- O diffusion along the Σ5 (210)[001] symmetric tilt grain boundary in fcc Ir: RPBE (remark: the same calculation in r2SCAN missed its lab check) total activation energy for diffusion along [001] 1.02 eV, total activation energy for diffusion along [1$\bar{2}$0] 1.02 eV, activation energy in the easiest direction minus the bulk value -1.61 eV, Q$_{gb}$ − Q$_{v}$ + E$_{seg}$ (minimum over directions, E$_{seg}$ < 0 for segregation) -2.85 eV
- Mn diffusion along the Σ17 (410)[001] symmetric tilt grain boundary in fcc Cu: GGA-PBEsol (remark: the same calculation in r2SCAN missed its lab check; may depend on the cell's width) total activation energy for diffusion along [001] 1.11 eV, activation energy in the easiest direction minus the bulk value -0.92 eV, Q$_{gb}$ − Q$_{v}$ + E$_{seg}$ (minimum over directions, E$_{seg}$ < 0 for segregation) -1.31 eV
- diffusion of Ag along the (10$\bar{1}$1)[1$\bar{2}$10] symmetric tilt GB in hcp Ru: r2SCAN meta-GGA (remark: this method missed its lab check) total activation energy for diffusion along [1$\bar{2}$10] 3.64 eV, total activation energy for diffusion along [10$\bar{1}$$\bar{2}$] 4.25 eV, activation energy in the easiest direction minus the bulk value -1.16 eV, Q$_{gb}$ − Q$_{v}$ + E$_{seg}$ (minimum over directions, E$_{seg}$ < 0 for segregation) -1.47 eV
- Nb migration along a Σ3 [1$\bar{1}$0](112) symmetric tilt boundary of bcc-Mo: r2SCAN meta-GGA (remark: this method missed its lab check) total activation energy for diffusion along [1$\bar{1}$0] 4.08 eV, total activation energy for diffusion along [11$\bar{1}$] 4.00 eV, activation energy in the easiest direction minus the bulk value -0.44 eV, Q$_{gb}$ − Q$_{v}$ + E$_{seg}$ (minimum over directions, E$_{seg}$ < 0 for segregation) -0.41 eV
- Ga lattice diffusion in face-centred cubic Rh: GGA-PBEsol (remark: the same calculation in r2SCAN missed its lab check) activation energy for diffusion (including any defect formation energy) 3.71 eV
- Re diffusion along the coincidence interface of Mo(001) with TiN(001), lattices matched 8:9 by surface cells, in-plane rotation 45°, TiN lattice strained to fit by -0.7% and -0.7%: r2SCAN meta-GGA (remark: this method missed its lab check; an idealized interface) total activation energy for diffusion along [010] 3.21 eV, total activation energy for diffusion along [$\bar{1}$00] 3.21 eV, activation energy in the easiest direction minus the bulk value -1.36 eV, Q$_{gb}$ − Q$_{v}$ + E$_{seg}$ (minimum over directions, E$_{seg}$ < 0 for segregation) -2.10 eV
- F diffusion along the Σ19 (116)[1-10] symmetric tilt grain boundary in bcc W: RPBE (remark: the same calculation in r2SCAN missed its lab check) total activation energy for diffusion along [1$\bar{1}$0] 0.83 eV, total activation energy for diffusion along [33$\bar{1}$] 3.16 eV, activation energy in the easiest direction minus the bulk value -0.31 eV, Q$_{gb}$ − Q$_{v}$ + E$_{seg}$ (minimum over directions, E$_{seg}$ < 0 for segregation) -3.91 eV